Computed values

| formula | functional | remark | mass density of the insulator [g cm⁻³] | relative permittivity of the insulating film at optical frequencies |
|---|---|---|---|---|
| interface between amorphous Nb0.6Dy0.4O2.1 and 4H-SiC | DFT (r2SCAN) | a learned potential made the glass | 5.31 | 3.80 |
| interface between amorphous Zr0.6Sc0.4O1.8 and 4H-SiC | DFT (r2SCAN) | a learned potential made the glass | 4.49 | 4.21 |
| interface between amorphous Ge2Sc2O7 and GaN | DFT (r2SCAN) | a learned potential made the glass | 3.80 | 3.32 |
| interface between amorphous Ti0.4Zr0.6O2 and GaN | DFT (r2SCAN) | a learned potential made the glass | 4.58 | 4.68 |
| interface between amorphous Ca0.6Zr0.4O1.02N0.25 and GaN | DFT (r2SCAN) | a learned potential made the glass | 3.74 | 3.98 |
| interface between amorphous Al0.5La0.5O0.91N0.39 and GaN | DFT (r2SCAN) | a learned potential made the glass | 4.84 | 4.09 |
| interface between amorphous AlNdO3 and GaN | DFT (r2SCAN) | a learned potential made the glass | 5.13 | 3.41 |
| interface between amorphous CaZrO3 and GaN | DFT (r2SCAN) | a learned potential made the glass | 4.05 | 3.63 |